| formula | case | functional | remark | result |
|---|---|---|---|---|
| otherwise H-covered Si(110) | band of the bend of SiH bonded to three Si (2 modes per cell) at the reacting site after the step SiH4(g) → SiH3* + H* (at two bonded surface atoms (bare Si and bare Si)), 1.3 nm² cell | r²SCAN+rVV10 | the product may have lower forms | minimum harmonic wavenumber among the band's modes 624 1/cm; harmonic vibrational frequency of the band's highest mode 637 1/cm |
| AlN(10$\bar{1}$0) fully covered with Al–NH$_2$ and N–H groups (one adsorbate per top-layer Al or N) | band of the scissor of NH2 bonded to Al (mixed with the scissor of NH2 bonded to Al and Mo; 5 modes per cell) at the reacting site after the step N-H* + MoO2Cl2 → N-MoO2Cl* + HCl, 0.9 nm² supercell | r²SCAN+rVV10 | the product may have lower forms | minimum harmonic wavenumber among the band's modes 1566 1/cm; harmonic vibrational frequency of the band's highest mode 1598 1/cm; harmonic wavenumber for polarization perpendicular to the surface 1567 1/cm; harmonic vibrational frequency (E ∥ surface) 1572 1/cm |
| 4H-SiC(0001), with one H on each top Si atom | band of the Si-H stretch of SiH bonded to three C (5 modes per cell) at the reacting site before the step Si-H* + MoO2Cl2 → Si-MoO2Cl* + HCl, 1.0 nm² cell | r²SCAN+rVV10 | - | minimum harmonic wavenumber among the band's modes 2174 1/cm; harmonic vibrational frequency of the band's highest mode 2189 1/cm |
| OH/H-terminated Ge(100)-(2×1) (one of each per dimer, all OH on the same side of the dimer row) | band of the wag of CH2 bonded to C and N (mixed with the umbrella of CH3 bonded to C; 3 modes per cell) at the reacting site after the step O-H* + Hf(NEtMe)4 → O-Hf(NEtMe)3* + HNEtMe, 1.3 nm² supercell | r²SCAN+rVV10 | the product may have lower forms | minimum harmonic wavenumber among the band's modes 1366 1/cm; harmonic vibrational frequency of the band's highest mode 1374 1/cm |
| (101) surface of α-cristobalite SiO$_2$ with 4.9 Q³ silanols/nm² | band of the Si-O stretch of OH bonded to Si (mixed with the bend of OH bonded to Si; motion of the slab's own bonds; 3 modes per cell) at the reacting site before the step O-H* + SiMe2(NMe2)2 → O-SiMe2(NMe2)* + HNMe2, 1.6 nm² supercell | r²SCAN+rVV10 | such values missed their lab check in r2SCAN+rVV10 | minimum harmonic wavenumber among the band's modes 891 1/cm; harmonic vibrational frequency of the band's highest mode 917 1/cm; harmonic wavenumber for polarization perpendicular to the surface 914 1/cm; harmonic vibrational frequency (E ∥ surface) 900 1/cm |
| β-Si3N4(0001) with 6.0 NH2 and 6.0 NH per nm² | band of the rock of NH2 bonded to Si (the higher in wavenumber of 2 such; 4 modes per cell) at the reacting site after the step N-H* + MoF6 → N-MoF5* + HF, 1.5 nm² cell | r²SCAN+rVV10 | such values missed their lab check in r2SCAN+rVV10; the product may have lower forms | minimum harmonic wavenumber among the band's modes 845 1/cm; harmonic vibrational frequency of the band's highest mode 907 1/cm; harmonic wavenumber for polarization perpendicular to the surface 894 1/cm; harmonic vibrational frequency (E ∥ surface) 884 1/cm |
| H:Si$_{0.5}$Ge$_{0.5}$(100)-2×1 with both atoms of every dimer singly H-terminated | band of the bend of SiH bonded to two Ge and Si (4 modes per cell) at the reacting site before the step Si-H* + Hf(NMe2)4 → Si-Hf(NMe2)3* + HNMe2, 1.2 nm² supercell | r²SCAN+rVV10 | one random arrangement of the alloy | minimum harmonic wavenumber among the band's modes 604 1/cm; harmonic vibrational frequency of the band's highest mode 621 1/cm |
| fluorinated α-Al2O3(0001), with 5.1 terminal F and 5.1 bridging F per nm² | band of the Al-F stretch of F bonded to Al (mixed with the motion of the slab's own bonds; 7 modes per cell), 1.4 nm² supercell | r²SCAN+rVV10 | such values missed their lab check in r2SCAN+rVV10 | minimum harmonic wavenumber among the band's modes 918 1/cm; harmonic vibrational frequency of the band's highest mode 945 1/cm |
| hydroxylated wurtzite ZnO(0001) (5.6 bridging OH/nm²) | band of the bend of OH bonded to three Zn (the higher in wavenumber of 2 such; 4 modes per cell) at the reacting site before the step O-H* + MoO2Cl2 → O-MoO2Cl* + HCl, 1.1 nm² supercell | r²SCAN+rVV10 | such values missed their lab check in r2SCAN+rVV10; the slab has an unscreened polarization field | minimum harmonic wavenumber among the band's modes 547 1/cm; harmonic vibrational frequency of the band's highest mode 593 1/cm |
| ($\bar{1}$11)-oriented monoclinic HfO$_2$ with a bare surface | band of the antisymmetric C-H stretch of CH3 bonded to Si (6 modes per cell) at the reacting site after the step SiMe3(NMe2) → SiMe3* + NMe2*, 1.3 nm² supercell | r²SCAN+rVV10 | such values missed their lab check in r2SCAN+rVV10; the product may have lower forms | minimum harmonic wavenumber among the band's modes 3078 1/cm; harmonic vibrational frequency of the band's highest mode 3118 1/cm |
| GaN(10-10), with one F on each top Ga and one H on each top N | band of the bend of NH bonded to three Ga (12 modes per cell), 1.0 nm² supercell | r²SCAN+rVV10 | - | minimum harmonic wavenumber among the band's modes 968 1/cm; harmonic vibrational frequency of the band's highest mode 1051 1/cm |
| bare Ru(0001) | band of the C-H stretch of CH3 bonded to N (the higher in wavenumber of 2 such; 2 modes per cell) at the reacting site before the step NMe2* + H* → HNMe2 (earlier: HNMe2 dissociates at a bond to H), 1.0 nm² cell | r²SCAN+rVV10 | such values missed their lab check in r2SCAN+rVV10 | minimum harmonic wavenumber among the band's modes 2977 1/cm; harmonic vibrational frequency of the band's highest mode 2983 1/cm |